Calculated properties

Ca<sub>3</sub>FeSb [Pm-3m] | r2SCAN meta-GGA | bulk modulus B: 31 GPa
TeSe<sub>2</sub> [P-1] | r2SCAN meta-GGA | V/N: 30.3 A^3/atom
matsubaraite (Sr<sub>4</sub>Ti<sub>5</sub>Si<sub>4</sub>O<sub>22</sub>) [C2/m] | HSE06 with spin-orbit coupling where it matters, averaged at 300 K | average hole effective mass (HSE06): 6.36 m_0
calcium dicarbide (CaC<sub>2</sub>) [Pa-3], (100) surface | r2SCAN meta-GGA | surface energy per unit area: 0.43 J/m²
Ba<sub>3</sub>Sc<sub>2</sub>IrO<sub>9</sub> [P-3m1] | r2SCAN meta-GGA (remark: the magnetic order is undecided) | magnetization M: 0.00 μB/atom
Ba<sub>16</sub>CuZn<sub>3</sub>Ga<sub>4</sub>N<sub>16</sub> [Imm2] | optB86b-vdW | density ρ: 5.59 g cm⁻³ | energy relative to competing phases: 39 meV atom⁻¹ | DOS at E<sub>F</sub>: 0.35 per eV per atom
Lu<sub>3</sub>S<sub>4</sub> [Cmmm] | r2SCAN, from the Fermi surface | ⟨ω<sub>p</sub>⟩: 4.01 eV
ScV(BO<sub>3</sub>)<sub>2</sub> [R-3] | r2SCAN meta-GGA | α<sub>V</sub>/3 at 300 K (r2SCAN, full QHA): 5.2 ppm/K | absolute ratio of negative- to positive-Grüneisen mode contributions to thermal expansion at 300 K, calculated with r²SCAN: 1 %
Ti2GaB2 [P-6m2] | r2SCAN meta-GGA | density ρ: 5.25 g cm⁻³ | energy relative to competing phases: 17 meV atom⁻¹ | E<sub>coh</sub> per atom: 5.78 eV atom⁻¹ | DOS at E<sub>F</sub>: 0.30 per eV per atom
BaNi<sub>3</sub>P<sub>7</sub> [R3m], (01-12) surface | r2SCAN meta-GGA | surface energy per unit area: 0.19 J/m²
KNa<sub>3</sub>CaFe<sub>3</sub>(PO<sub>4</sub>)<sub>4</sub> [Pm] | r2SCAN meta-GGA | magnetization M: 0.14 μB/atom
Li13I17 [C2] | r2SCAN+D4 | magnetization M: 0.00 μB/atom
BeSeO4 [C2221] | r2SCAN+rVV10 | a-axis lattice thermal conductivity at 300 K (r2SCAN, phonon BTE): 6.71 W/(m K) | component of the lattice thermal conductivity tensor along b at 300 K (DFT-r2SCAN, BTE): 6.12 W/(m K) | c-axis phonon thermal conductivity κ<sub>ph</sub> at T = 300 K (Boltzmann transport equation, r²SCAN meta-GGA): 8.74 W/(m K) | phonon MFP at 50% of cumulative κ<sub>L</sub> at 300 K from the Boltzmann transport equation with r2SCAN: 34.6 nm | average lattice thermal conductivity κ<sub>L</sub> at 300 K without isotope scattering (Boltzmann transport equation, r2SCAN): 7.25 W/(m K) | proportion of heat-carrying phonon scattering due to four-phonon interactions in an r2SCAN BTE calculation at 300 K: 24.5 %
lithium chromite (LiCrO<sub>2</sub>) [Pnma] | r2SCAN meta-GGA | density ρ: 4.47 g cm⁻³ | energy relative to competing phases: 30 meV atom⁻¹ | E<sub>coh</sub> per atom: 5.09 eV atom⁻¹
AlS [P63/mmc] | HSE06+D3 | V/N: 20.9 A^3/atom
GeNbWO5N [Cc] | r2SCANh | V/N: 12.6 A^3/atom
Nb<sub>3</sub>VO<sub>5</sub> [P-1] | r2SCAN+U | density ρ: 6.16 g cm⁻³ | energy relative to competing phases: 154 meV atom⁻¹ | DOS at E<sub>F</sub>: 0.08 per eV per atom
Er7In9O24 [R-3] | DFT-LDA (remark: 4f levels left out) | theoretical bandgap energy: 2.11 eV
LiCa<sub>2</sub>SbO [P4/mmm] | HSE06 hybrid DFT | theoretical E<sub>g</sub>^dir: 0.95 eV
BaLa<sub>2</sub>O<sub>4</sub> [Fd-3m], (100) surface | r2SCAN meta-GGA | surface energy per unit area: 0.84 J/m²
Mg<sub>4</sub>Ta<sub>3</sub>Au<sub>5</sub> [P4/mmm], spin-orbit: if heavy | the Boltzmann equation for a metal (r2SCAN, scaled by Ziman's formula, with PBEsol's spin-orbit correction) | Ziman resistivity ρ<sub>e</sub>-ph at T = 77 K (r²SCAN plus SOC correction, if any): 4.88 μΩ cm
Cu<sub>4</sub>Hf<sub>3</sub>O<sub>8</sub> [R-3m] | r2SCAN+U | enthalpy of formation: -2.39 eV atom⁻¹
SrMg2InGaN4 [P42/m] | HSE06 hybrid DFT | theoretical bandgap energy: 2.18 eV
HgAs<sub>2</sub> [Pna2<sub>1</sub>], (100) surface | r2SCAN meta-GGA | surface energy per unit area: 0.24 J/m²